Calculations on a surface Hf atom (bonded to 6 O, and to Se of the adsorbate; 1.3 Å below the adsorbate-free surface's top heavy atom; one of 2 alike) beside reacted H2Se (split into HSe (on Hf) and H (on O)) on HfO2(-111) (monoclinic, clean surface) (at a coverage of 0.76/nm²) with r2SCAN ΔSCF on r2SCAN+rVV10 geometries (remark: its lab check passed, but had no case like this; its calibration, in a metal, may not carry over; other products may be lower; less sure for a transition metal in a compound) yield a BE(Hf 4f7/2) relative to E_vac of the surface prior to adsorption (single-line experimental calibration) of 21.57 eV.